With r²SCAN+rVV10, we obtain for CaYIn2Te4 (P2/m) a 3d-projected local density of states at the Fermi level per eV per calcium atom of 0.32, a 4d-projected local density of states at the Fermi level per eV per yttrium atom of 0.37, a 5s-projected local density of states at the Fermi level per eV per indium atom of 0.68, a 5p-projected local density of states at the Fermi level per eV per indium atom of 0.034, a 5s-projected local density of states at the Fermi level per eV per tellurium atom of 0.016 and a 5p-projected local density of states at the Fermi level per eV per tellurium atom of 0.33.

With DFT-r2SCAN, we obtain for Ni4Zn8In (I4/mmm) a hyperbolic bandwidth of 0.00 eV and an avg. Im ε_inter for λ from 800 to 2500 nm of 22.

With DFT-r2SCAN, we obtain for In4Ga5Sn (P4/nmm) a bare Drude plasma energy of 5.74 eV, a minimum unscreened plasma energy over polarizations of 5.69 eV, a lowest bulk plasmon energy of 12.50 eV, a −ε1/ε2 at 633 nm of 1.3, an absorptance averaged over the solar spectrum in the opaque limit of 18 % and a visible light transmittance of a 10 nm film of 13 %.

Calculations on RbNiRhF6 (P312) with r²SCAN+U yield a n(Rb 4p) per atom summed over filled states of 6.0, a barycentre of the filled part of the Rb 4p band referenced to the valence band edge Ev of -8.83 eV, a n(Ni 3d) per atom summed over filled states of 8.1, a barycentre of the filled part of the Ni 3d band referenced to the valence band edge Ev of -2.85 eV, a n(Rh 4d) per atom summed over filled states of 7.1 and a barycentre of the filled part of the Rh 4d band referenced to the valence band edge Ev of -1.71 eV.

Calculations on ScCu2Ge2 (I4/mmm) with DFT-r2SCAN (remark: metallic, and in good metals electrons carry most of the heat) yield a B/G ratio of 2.09, a P-wave velocity VP of 5.28 km/s, a shear sound velocity of 2.86 km/s, an average elastic wave velocity vm of 3.19 km/s, a Debye temperature of 380 K and a κ_min of 0.98 W m-1 K-1.

Calculations on KAcSnO4 (I4mm) with DFT-r2SCAN yield an atomic volume of 15.4 A^3/atom.

With DFT-r2SCAN, we obtain for Mg5Au6In (Immm) an avg. Bader vol. (Mg) of 5.7 Å³, an avg. Bader vol. (Au) of 28.0 Å³ and an avg. Bader vol. (In) of 18.0 Å³.

Calculations on Sr2Mg(BO3)2 (R-3m) with r²SCAN shifted to the HSE06 gap yield a RI (long-wavelength limit) of 1.72, a high-frequency dielectric constant of 2.96, a refractive index at 589 nm of 1.74, a long-wavelength birefringence of 0.074, a double refraction for 589 nm light of 0.077 and an Abbe value of 65.

Calculations on Y2ThUAs4 (P2/m) with r²SCAN+rVV10 yield a calculated Eg (with SOC) of 0.00 eV.

With DFT-r2SCAN, we obtain for HfTiNb2 (F-43m) a CIE L* of 73, an a* coordinate in CIELAB color space of 7, a CIELAB b* of -1 and a chroma C* of 7.

Calculations on Ca3Ni3Ga8 (Immm) with DFT-r2SCAN yield a σ_abs/V for a small spherical nanoparticle in water at λ = 400–700 nm of 16 μm²/μm³ and a σ_abs/V for a small spherical nanoparticle in water at λ = 700–1350 nm of 5.0 μm²/μm³.

With r²SCAN+rVV10, we obtain for CsInBr3 (P-1) a first-neighbor distance r(In–Br) of 2.58 Å and a first-neighbor distance r(Cs–Br) of 3.61 Å.